At the harmonic transition-state theory on RPBE//rev-vdW-DF2 level, the reaction AlH3* → AlH2* + H* on Al/Ru-terminated RuAl(110) shows a log10 of the forward rate constant in s⁻¹ (200 °C) of 12.0, a log10 of the forward rate constant in s⁻¹ (300 °C) of 12.2, a log10 of the forward rate constant in s⁻¹ (400 °C) of 12.3 and a log10 of the reaction probability per collision from the gas (300 °C) of 0.0. At the harmonic transition-state theory on r2SCAN+rVV10//rev-vdW-DF2 level, the reaction NH3* → NH2* + H* on Ir(111) precovered with 7.8 Cl per nm² (1.03 nm² cell) (remark: the same calculation in rev-vdW-DF2 missed its lab check on clean surfaces' barriers; the layer rearranges into a higher form than its reference, and a lower one may exist; the search may have missed a lower arrangement of the layer) shows a log10 of the forward rate constant in s⁻¹ (200 °C) of -7.3, a log10 of the forward rate constant in s⁻¹ (300 °C) of -3.6, a log10 of the forward rate constant in s⁻¹ (400 °C) of -1.1, a log10 of the backward rate constant in s⁻¹ (300 °C, per site at unit coverages) of 9.2 and a log10 of the reaction probability per collision from the gas (300 °C, if the layer doesn't block it) of -5.7. According to harmonic transition-state theory on rev-vdW-DF2, the bond-breaking step that turns adsorbed CH<sub>3</sub>C(CH<sub>2</sub>)CH<sub>3</sub> into adsorbed CH<sub>3</sub>C(CH<sub>2</sub>)CH<sub>2</sub> plus hydrogen adatom on Hf/N-terminated HfN(100) (remark: this method missed its lab check on barriers) has a log10 of the forward rate constant in s⁻¹ (200 °C) of 4.7, a log10 of the forward rate constant in s⁻¹ (300 °C) of 6.1, a log10 of the forward rate constant in s⁻¹ (400 °C) of 7.0, a log10 of the backward rate constant in s⁻¹ (300 °C, per site at unit coverages) of -0.5 and a log10 of the reaction probability per collision from the gas (300 °C) of -2.9. According to harmonic transition-state theory on optB88-vdW//rev-vdW-DF2, CH<sub>3</sub>F* → CH<sub>3</sub>* + F* on Rh(100) (remark: the same calculation in rev-vdW-DF2 missed its lab check on barriers; a lower path, on which other bonds change too, may exist) has a log10 of the forward rate constant in s⁻¹ (200 °C) of -0.3, a log10 of the forward rate constant in s⁻¹ (300 °C) of 2.0, a log10 of the forward rate constant in s⁻¹ (400 °C) of 3.6, a log10 of the backward rate constant in s⁻¹ (300 °C, per site at unit coverages) of -3.5 and a log10 of the reaction probability per collision from the gas (300 °C) of -9.8. According to harmonic transition-state theory on RPBE//rev-vdW-DF2, the reaction AlH3(N(CH3)3)* → AlH3* + N(CH3)3* on Al/Ni-terminated NiAl(110) precovered with 2.1 PF3 per nm² (0.94 nm² cell) (remark: only an estimate, as no saddle converged; may be too fast, as any rise to the separated fragments isn't counted) has a log10 of the forward rate constant in s⁻¹ (200 °C) of 8.0, a log10 of the forward rate constant in s⁻¹ (300 °C) of 9.1, a log10 of the forward rate constant in s⁻¹ (400 °C) of 9.8 and a log10 of the reaction probability per collision from the gas (300 °C, if the layer doesn't block it) of -0.6. According to harmonic transition-state theory on optB88-vdW//rev-vdW-DF2, the SiH<sub>3</sub>CH<sub>3</sub>* → CH<sub>3</sub>* + SiH<sub>3</sub>* step on a mixed Ni/Si-terminated NiSi(111) slab carrying 1.9 co-adsorbed acac per nm² (1.54 nm² cell, acac: acetylacetonate) (remark: the same calculation in rev-vdW-DF2 missed its lab check on clean surfaces' barriers; only an estimate, as no saddle converged) has a log10 of the forward rate constant in s⁻¹ (200 °C) of -5.8, a log10 of the forward rate constant in s⁻¹ (300 °C) of -2.9, a log10 of the forward rate constant in s⁻¹ (400 °C) of -0.8, a log10 of the backward rate constant in s⁻¹ (300 °C, per site at unit coverages) of -9.5 and a log10 of the reaction probability per collision from the gas (300 °C, if the layer doesn't block it) of -14.1. According to harmonic transition-state theory on RPBE//rev-vdW-DF2, the step in which adsorbed MoO<sub>2</sub>Br<sub>2</sub> and adsorbed SiI<sub>3</sub> react to give adsorbed MoO<sub>2</sub>Br and adsorbed SiBrI<sub>3</sub> on Si-terminated Mo<sub>5</sub>Si<sub>3</sub>(110) (remark: close to its periodic image, so may depend on the cell's size; the barrier may be far too high, as the top wasn't joined to the reactant; no saddle, as the path falls straight to the products) has a log10 of the forward rate constant in s⁻¹ (200 °C, per site at unit coverages) of 11.6, a log10 of the forward rate constant in s⁻¹ (300 °C, per site at unit coverages) of 12.0, a log10 of the forward rate constant in s⁻¹ (400 °C, per site at unit coverages) of 12.2 and a log10 of the backward rate constant in s⁻¹ (300 °C, per site at unit coverages) of 6.5. According to harmonic transition-state theory on optB88-vdW//rev-vdW-DF2, the reaction Ru(Me-amd)2(CO)2* → Ru(Me-amd)(CO)2* + Me-amd* on Ru(10-15) precovered with 1.8 Me-amd per nm² (1.69 nm² cell, Me-amd: N,N'-dimethylacetamidinate) (remark: the same calculation in rev-vdW-DF2 missed its lab check on clean surfaces' barriers; the barrier may be far too high, as the path may not begin at the reactant's lowest pose; may be too fast, as any rise to the separated fragments isn't counted) has a log10 of the forward rate constant in s⁻¹ (200 °C) of 10.1, a log10 of the forward rate constant in s⁻¹ (300 °C) of 10.8, a log10 of the forward rate constant in s⁻¹ (400 °C) of 11.3 and a log10 of the reaction probability per collision from the gas (300 °C, if the layer doesn't block it) of 0.0. According to harmonic transition-state theory on RPBE//rev-vdW-DF2, the reaction Ti(N(CH3)2)3(Cp)* → Ti(CH3NCH2)(N(CH3)2)2(Cp)* + H* on Si-terminated C54-TiSi2(111) precovered with 8.8 Si per nm² (slab area 1.82 × 10⁻¹⁴ cm² per cell) (remark: the barrier may be too high, as the path starts above the reactants' lowest state; the search may have missed a lower arrangement of the layer; may be too fast, as any rise to the separated fragments isn't counted; the reactant is unbound in this method, so this means little) has a log10 of the forward rate constant in s⁻¹ (200 °C) of 6.0, a log10 of the forward rate constant in s⁻¹ (300 °C) of 7.4 and a log10 of the forward rate constant in s⁻¹ (400 °C) of 8.3. According to harmonic transition-state theory on r2SCAN+rVV10//rev-vdW-DF2, the reaction MoCp2* → Mo(Cp)* + (Cp)* on Mo(321) (remark: the same calculation in rev-vdW-DF2 missed its lab check on barriers; an adsorbate's ring lies on the surface, and has nearly left its metal; the barrier may be too low, as DFT didn't follow the whole path) has a log10 of the forward rate constant in s⁻¹ (200 °C) of 10.4, a log10 of the forward rate constant in s⁻¹ (300 °C) of 10.8 and a log10 of the forward rate constant in s⁻¹ (400 °C) of 11.2. At the harmonic transition-state theory on optB88-vdW//rev-vdW-DF2 level, the reaction Si3H8* + I* → SiH3SiH2SiH2* + HI* on Si-terminated TaSi2(10-12) precovered with 6.5 I per nm² (1.53 nm² cell) (remark: the same calculation in rev-vdW-DF2 missed its lab check on clean surfaces' barriers; the surface itself rearranges; an adsorbed state may be short-lived; it may split as it lands; the barrier may be too high, as the path starts above the reactants' lowest state; the layer rearranges into a higher form than its reference, and a lower one may exist; the search may have missed a lower arrangement of the layer; a lower path, on which other bonds change too, may exist) shows a log10 of the forward rate constant in s⁻¹ (200 °C, per site at unit coverages) of -13.6, a log10 of the forward rate constant in s⁻¹ (300 °C, per site at unit coverages) of -9.3 and a log10 of the forward rate constant in s⁻¹ (400 °C, per site at unit coverages) of -6.2. At the harmonic transition-state theory on RPBE//rev-vdW-DF2 level, the dissociation of adsorbed Rh(CH<sub>2</sub>CHCH<sub>2</sub>)(CO)<sub>2</sub> into adsorbed Rh(CH<sub>2</sub>CHCH)(CO)<sub>2</sub> and H on Al/Rh-terminated RhAl(110) at a preadsorbed Rh coverage of 15.8 nm⁻² (slab area 1.01 × 10⁻¹⁴ cm² per cell) (remark: it may split as it lands; may be too fast, as any rise to the separated fragments isn't counted) shows a log10 of the forward rate constant in s⁻¹ (200 °C) of 9.3, a log10 of the forward rate constant in s⁻¹ (300 °C) of 9.9 and a log10 of the forward rate constant in s⁻¹ (400 °C) of 10.4. According to harmonic transition-state theory on rev-vdW-DF2, the reaction CH3N* → CH3* + N* on Pt(111) (remark: this method missed its lab check on barriers) has a log10 of the forward rate constant in s⁻¹ (200 °C) of -4.7, a log10 of the forward rate constant in s⁻¹ (300 °C) of -1.5, a log10 of the forward rate constant in s⁻¹ (400 °C) of 0.7 and a log10 of the backward rate constant in s⁻¹ (300 °C, per site at unit coverages) of 0.5. At the harmonic transition-state theory on rev-vdW-DF2 level, the reaction Zr(N(CH3)2)* → Zr* + N(CH3)2* on Al-terminated D023-ZrAl3(110) (remark: this method missed its lab check on barriers; the barrier may be too low, as DFT didn't follow the whole path; an earlier saddle may be higher) shows a log10 of the forward rate constant in s⁻¹ (200 °C) of 1.9, a log10 of the forward rate constant in s⁻¹ (300 °C) of 3.6, a log10 of the forward rate constant in s⁻¹ (400 °C) of 4.9 and a log10 of the backward rate constant in s⁻¹ (300 °C, per site at unit coverages) of 4.9. According to harmonic transition-state theory on RPBE//rev-vdW-DF2, the reaction Al(hfac)* → Al* + hfac* on Al-terminated θ-CuAl2(001) precovered with 8.2 F per nm² (1.83 nm² cell, hfac: hexafluoroacetylacetonate) (remark: the surface itself rearranges; the barrier may be too high, as the path starts above the reactants' lowest state; the layer rearranges into a higher form than its reference, and a lower one may exist; may include a further rebuilding of the surface) has a log10 of the forward rate constant in s⁻¹ (200 °C) of -8.5, a log10 of the forward rate constant in s⁻¹ (300 °C) of -4.8 and a log10 of the forward rate constant in s⁻¹ (400 °C) of -2.3. According to harmonic transition-state theory on optB88-vdW//rev-vdW-DF2, Al(N(CH<sub>3</sub>)<sub>2</sub>)2(Cp)(a) → Al(N(CH<sub>3</sub>)<sub>2</sub>)(Cp)(a) + N(CH<sub>3</sub>)<sub>2</sub>(a) on aluminum-terminated Ni<sub>2</sub>Al<sub>3</sub>(10-11) (remark: the same calculation in rev-vdW-DF2 missed its lab check on barriers; an adsorbate's ring lies on the surface, and has nearly left its metal) has a log10 of the forward rate constant in s⁻¹ (200 °C) of 4.1, a log10 of the forward rate constant in s⁻¹ (300 °C) of 5.8 and a log10 of the forward rate constant in s⁻¹ (400 °C) of 7.0. According to harmonic transition-state theory on RPBE//rev-vdW-DF2, the Al(CH<sub>3</sub>)<sub>3</sub>* → Al(CH<sub>3</sub>)<sub>2</sub>* + CH<sub>3</sub>* step on a mixed Al/Sc-terminated Al<sub>3</sub>Sc(111) slab carrying 2.5 co-adsorbed acac per nm² (2.03 nm² cell, acac: acetylacetonate) (remark: the layer rearranges into a higher form than its reference, and a lower one may exist; the reactant is unbound in this method, so this means little) has a log10 of the forward rate constant in s⁻¹ (200 °C) of 5.4, a log10 of the forward rate constant in s⁻¹ (300 °C) of 6.7 and a log10 of the forward rate constant in s⁻¹ (400 °C) of 7.5. At the harmonic transition-state theory on r2SCAN+rVV10//rev-vdW-DF2 level, the bond-breaking step that turns adsorbed SiFI<sub>2</sub> into adsorbed SiFI plus iodine adatom on Co/Si-terminated CoSi<sub>2</sub>(110) (remark: the same calculation in rev-vdW-DF2 missed its lab check on barriers) shows a log10 of the forward rate constant in s⁻¹ (200 °C) of 12.2, a log10 of the forward rate constant in s⁻¹ (300 °C) of 12.3, a log10 of the forward rate constant in s⁻¹ (400 °C) of 12.3 and a log10 of the backward rate constant in s⁻¹ (300 °C, per site at unit coverages) of 9.3. At the harmonic transition-state theory on RPBE//rev-vdW-DF2 level, Al(CH<sub>3</sub>)<sub>3</sub>Cl* + Cu* ⟶ Al(CH<sub>3</sub>)<sub>2</sub>Cl* + Cu(CH<sub>3</sub>)* on the mixed Al-Cu termination of the η2 phase of CuAl, (001) with axes b < c < a shows a log10 of the forward rate constant in s⁻¹ (200 °C, per site at unit coverages) of 8.0, a log10 of the forward rate constant in s⁻¹ (300 °C, per site at unit coverages) of 9.0, a log10 of the forward rate constant in s⁻¹ (400 °C, per site at unit coverages) of 9.7 and a log10 of the backward rate constant in s⁻¹ (300 °C, per site at unit coverages) of 3.7. At the harmonic transition-state theory on rev-vdW-DF2 level, the elementary step Si<sub>2</sub>H<sub>6</sub>* → SiH<sub>3</sub>SiH<sub>2</sub>* + H* on the Si-precovered (15.8 per nm²) Si-terminated PtSi(011) surface, axes b < a < c (slab area 1.58 × 10⁻¹⁴ cm² per cell) (remark: this method missed its lab check on clean surfaces' barriers; the search may have missed a lower arrangement of the layer) shows a log10 of the forward rate constant in s⁻¹ (200 °C) of 4.8, a log10 of the forward rate constant in s⁻¹ (300 °C) of 5.9, a log10 of the forward rate constant in s⁻¹ (400 °C) of 6.7 and a log10 of the reaction probability per collision from the gas (300 °C) of -5.6. According to harmonic transition-state theory on optB88-vdW//rev-vdW-DF2, the reaction SiFI* → SiF* + I* on Si-terminated ZrSi2(021) (axes c < a < b) (remark: the same calculation in rev-vdW-DF2 missed its lab check on barriers) has a log10 of the forward rate constant in s⁻¹ (200 °C) of 10.0, a log10 of the forward rate constant in s⁻¹ (300 °C) of 10.5, a log10 of the forward rate constant in s⁻¹ (400 °C) of 10.8 and a log10 of the backward rate constant in s⁻¹ (300 °C, per site at unit coverages) of 3.0. At the harmonic transition-state theory on r2SCAN+rVV10//rev-vdW-DF2 level, the SiHI<sub>2</sub>–I bond-breaking step SiHI<sub>3</sub>* → SiHI<sub>2</sub>* + I* on Ni-terminated δ-Ni<sub>2</sub>Si(100) (b < a < c) with 15.3 Si nm⁻² preadsorbed (slab area 1.05 × 10⁻¹⁴ cm² per cell) (remark: the same calculation in rev-vdW-DF2 missed its lab check on clean surfaces' barriers) shows a log10 of the forward rate constant in s⁻¹ (200 °C) of 7.9, a log10 of the forward rate constant in s⁻¹ (300 °C) of 8.7, a log10 of the forward rate constant in s⁻¹ (400 °C) of 9.3, a log10 of the backward rate constant in s⁻¹ (300 °C, per site at unit coverages) of -0.5 and a log10 of the reaction probability per collision from the gas (300 °C) of -2.5.